Calculated properties

| Crystal | Space group | System | Theory | Remark | Result |
|---|---|---|---|---|---|
| ordered AlAs0.8Sb0.2 | I-4m2 | - | r2SCAN | - | formation energy from the elements -0.53 eV per atom |
| SnSi5C2 | Amm2 | - | GFN1-xTB (tight binding) | doubtful: it relaxed to a cell whose proportions differ from the given one's by over 8% | incompressibility 133 GPa |
| ordered MoSe0.5Te1.5 | Pm | [100] axis strained uniaxially by +1.5% | rVV10 | - | lowest optical-branch frequency at the BZ center (negative for an imaginary mode) 91.57 cm-1 |
| W6SiAs | Pm-3 | on the lattice of V6SiAs | BLYP | - | electronic DOS in a window of about ±0.2 eV centered on the Fermi energy 0.454 states/eV per atom |
| Mg4S2Se3Zn | Imm2 | (001) biaxial strain, ε = -1.5% | HISS | - | calculated band gap 4.07 eV |
| HfTi3C2As2 | P3m1 | - | MACE-MPA-0 (machine-learned potential) | - | V/N 13.9 Å^3/atom |
| LaMg6Zr | P4/mmm | - | TPSS | - | electronic DOS in a window of about ±0.2 eV centered on the Fermi energy 0.590 states/eV per atom |
| SnSi3Ge6 | Cm | - | PBEsol | - | calculated band gap 0.18 eV |